| Compound | Symmetry | System | Theory | Substitution energy E_sub [eV] |
|---|---|---|---|---|
| TiPt3S3Se5 | Cm | Bi at the Se position (site 5 of 5), 1 of 10 replaced | PET-OMAD-S+D3(BJ) (machine-learned potential) | 0.48 |